Calculations on the reaction Si-CH3 + NH3 → Si-NH2 + CH4 of one molecule with one Si-CH3 bond in hydrogenated amorphous silicon-carbon alloy (a-SiC:H) with 42 at.% H (model composition Si40C44H60) (at one 1.88 Å bond picked as typical, with the attacked Si bonded to 4 C, and the leaving C to 3 H and 1 Si at angles of 106°, 108° and 120° to the bond, in the product) with r2SCAN+rVV10 (remark: the glass is a bond-switching model) yield a r(Si_attacked–N_molecule) of 1.72 Å.